First-principles data

Compound	Space group	Theory	Range-separation parameter of the model dielectric function [Å⁻¹]
Be1 Cd3 Te4	#215	a fit to the RPA's screening (on r2SCAN's bands)	1.14
Nb3 O8 Rb1	#11	a fit to the RPA's screening (on r2SCAN's bands)	1.33
wolframite-type ScNbO4	P2/c	a fit to the RPA's screening (on r2SCAN's bands)	1.45
Cd3BeS4	I-42m	a fit to the RPA's screening (on r2SCAN's bands)	1.26